Simulation summary

With transition-state theory on optB88-vdW//r2SCAN+rVV10 (no better than guessing on published processes), we obtain for the initial uptake of tricarbonyl(1,3-cyclohexadiene)ruthenium after the inhibitor butanal (100 Pa; a layer with a one-molecule gap in each cell wherever it stays) on pristine Ru(0001) compared to a-SiO2 with a surface OH density of 4.1 per nm² (gas-phase precursor at a pressure of 10 Pa) (remark: r2SCAN+rVV10 missed its lab check on sticking probabilities; first steps on ideal surfaces, not a film's selectivity; one patch of a glass that a learned potential made; the limits are for a further step that takes 1 s or no time; the slab has a lower form; this approach missed its lab check on selectivity; uptake on Ru(0001) may be too high; uptake on SiO2 may be too low) a lower bound on the base-10 logarithm of the uptake rate on Ru(0001) relative to SiO2 at 150 °C of -5.5, a lower bound on the base-10 logarithm of the uptake rate on Ru(0001) relative to SiO2 at 250 °C of -4.7, a lower bound on the base-10 logarithm of the uptake rate on Ru(0001) relative to SiO2 at 350 °C of -4.0, a maximum log10 ratio of uptake rates, Ru(0001) over SiO2, at 150 °C (upper bound) of 3.0, a maximum log10 ratio of uptake rates, Ru(0001) over SiO2, at 250 °C (upper bound) of 3.8 and a maximum log10 ratio of uptake rates, Ru(0001) over SiO2, at 350 °C (upper bound) of 2.9.